Computed values

Th2B (R-3m); r²SCAN; magnetization M 0.00 Bohr magnetons per atom
SrThO2Te (Cmcm); HSE06; magnetization M 0.00 Bohr magnetons per atom
SrZn3Te4 (I-42m); HSE06; magnetization M 0.00 Bohr magnetons per atom
Ra2LaNbO6 (C2/m); r²SCAN; magnetization M 0.00 Bohr magnetons per atom
KYS2 (R-3m); r²SCAN+rVV10; magnetization M 0.00 Bohr magnetons per atom
CrVO4-type GaPO4 (Cmcm); r²SCAN; magnetization M 0.00 Bohr magnetons per atom
Th3C2As (Fddd); r²SCAN; magnetization M 0.00 Bohr magnetons per atom
Ca3GeSe4 (Pmn2_1); r²SCAN+rVV10; magnetization M 0.00 Bohr magnetons per atom